crystal & space group & functional & direct absorption at 589 nm [per μm] \\
\hline
C18H10Cl2O2S2 & P-1 & r²SCAN+rVV10 shifted to the HSE06 gap & 20 \\
Br$_8$Cu$_2$Pu & C2/m, No. 12 & r²SCAN+rVV10 shifted to the HSE06 gap & 30 \\
RbMnAsO & Pmc21 & r²SCAN shifted to the HSE06 gap & 42 \\
AgCl$_7$Fr$_2$ & I4/mmm, No. 139 & r²SCAN+rVV10 shifted to the HSE06 gap & 34 \\
NiC$_8$H$_{12}$S$_4$ & P$\bar{1}$, No. 2 & r²SCAN+rVV10 shifted to the HSE06 gap & 4.9 \\
Ag$_2$CsF$_6$ & R$\bar{3}$, No. 148 & r²SCAN shifted to the HSE06 gap & 0.00 \\
Cr$_4$S$_8$TlV & Cm, No. 8 & r²SCAN shifted to the HSE06 gap & 16 \\
Br$_2$SiY$_2$ & R$\bar{3}$m, No. 166 & r²SCAN+rVV10 shifted to the HSE06 gap & 35 \\